Computed values

LAK predicts that TiIrGe (P-62m) (remark: doubtful: it includes the strain energy of another functional's geometry) has an E$_{f}$ of -0.75 eV atom⁻¹.
PET-OMat-S (machine-learned potential) gives Ga4PAsSb2 (I-42m) an E$_{f}$ of -0.21 eV atom⁻¹.
OFR2 predicts that YNi$_{2}$Zn (Pmma) (remark: doubtful: it includes the strain energy of another functional's geometry) has an E$_{f}$ of -0.42 eV atom⁻¹.
r2SCAN predicts that MoAu3 (I4/mmm) has an E$_{f}$ of 0.33 eV atom⁻¹.
MACE-MPA-0 (machine-learned potential) gives Hf3S3Se2Te (P3m1) (remark: doubtful: it includes the strain energy of another functional's geometry) an E$_{f}$ of -1.36 eV atom⁻¹.
SevenNet-0+D3(BJ) (machine-learned potential) gives Ga$_{3}$AlAs$_{4}$ (Cm) an E$_{f}$ of -0.34 eV atom⁻¹.
PBEsol predicts that La$_{2}$ZnPtO$_{6}$ (C2/m) has an E$_{f}$ of -2.31 eV atom⁻¹.
r2SCAN predicts that stannite-type Cu$_{2}$CoSnSe$_{4}$ has an E$_{f}$ of -0.36 eV atom⁻¹.
r2SCAN gives ScCu$_{2}$Zn (P4/mmm) an E$_{f}$ of -0.19 eV atom⁻¹.
SevenNet-l3i5 (machine-learned potential) gives Ca$_{3}$Ta$_{2}$O$_{3}$S$_{4}$ (P6$_{3}$) an E$_{f}$ of -2.08 eV atom⁻¹.
vdW-DF2 predicts that Ga$_{7}$AlTe$_{8}$ (P3m1) has an E$_{f}$ of -0.40 eV atom⁻¹.
HSE06 predicts that Ca3Ag2Al (P4/mmm) has an E$_{f}$ of -0.23 eV atom⁻¹.
r2SCAN predicts that Ta$_{6}$MoCo$_{5}$ (Immm) (remark: not the ground state) has an E$_{f}$ of -0.19 eV atom⁻¹.
PBEsol gives Y$_{2}$Pb (P4/nmm) an E$_{f}$ of -0.52 eV atom⁻¹.
r2SCAN+D3(BJ)-ATM predicts that ZnHfN2 (P3m1) has an E$_{f}$ of -1.21 eV atom⁻¹.
PBEsol gives Na$_{4}$ZnAs$_{2}$ (R-3m) an E$_{f}$ of -0.38 eV atom⁻¹.